Formula, Space group, Case, experiment, Theory, Result
Cs3SeS4, P-1, -, -, r2SCAN+rVV10, weighted surface energy γ̄ (Wulff shape) 0.19 J/m^2; percentage of total facet area from the dominant form in the equilibrium morphology 28 %; flatness of the Wulff construction 1.2; elongation of the Wulff polyhedron 1.17; sphericity of the equilibrium crystal shape 0.87; nanoparticle formation energy (size 5 nm) -0.860 eV atom⁻¹
barium gallium niobium oxide Ba2GaNbO6, "P63/mmc, #194", (11-24) slab, -, r²SCAN, surface energy σ 1.15 J/m^2
HfPo4Te, "Cmcm, #63", "(010) slab, slab: large", -, RPBE, *OCH3 adsorption energy ΔE from RPBE 1.38 eV
calcium magnesium palladium silicide Ca2MgPd13Si2, "P4mm, #99", -, -, r²SCAN, shear modulus G 46 GPa; elastic modulus 124 GPa
potassium barium oxide K2BaO2, "P-3m1, #164", -, -, LDA, "calculated smallest direct band-gap energy Eg,dir 2.87 eV"
Be2PoTe, I-42d, -, -, HSE, "calculated smallest direct band-gap energy Eg,dir 2.39 eV"
lithium strontium arsenide LiSrAs, "P63/mmc, #194", (10-10) slab, -, r2SCAN+rVV10, surface energy σ 0.89 J/m^2
nickel titanium oxide Ni4TiO6, "Fddd, #70", (101) slab, -, r2SCAN+U, surface energy σ 1.24 J/m^2
F2HfO2Rb2, "I4/mmm, #139", -, -, r²SCAN, D_calc 5.73 g cm⁻³; ΔE vs. competing phases 40 meV/atom; cohesive energy 5.42 eV atom⁻¹
gallium aluminum selenide GaAl2Se3, "P63/mcm, #193", -, -, r2SCAN+D4, D_calc 3.99 g cm⁻³; ΔE vs. competing phases 58 meV/atom
CsMg4B3N6, C2/m, -, -, r²SCAN, D_calc 2.75 g cm⁻³; ΔE vs. competing phases 52 meV/atom; cohesive energy 4.90 eV atom⁻¹
rubidium aluminum telluride RbAlTe2, "C2/c, #15", -, -, HSE, calculated bandgap energy 2.66 eV
intermetallic La2Ir, "Pnma, #62", (102) slab, -, r²SCAN, surface energy σ 0.59 J/m^2
titanium germanide TiGe2, "Cmcm, #63", -, "TiGe2 (Fddd): band gap 0 eV (metallic, no gap)", GGA-PBEsol, calculated bandgap energy 0.00 eV
sodium strontium iridium oxide NaSr5Ir4O18, "P1, #1", -, -, r²SCAN, D_calc 6.23 g cm⁻³; cohesive energy 4.93 eV atom⁻¹
ISb3Zn2, "C2/c, #15", -, -, r2SCAN+rVV10, ΔHf -0.20 eV atom⁻¹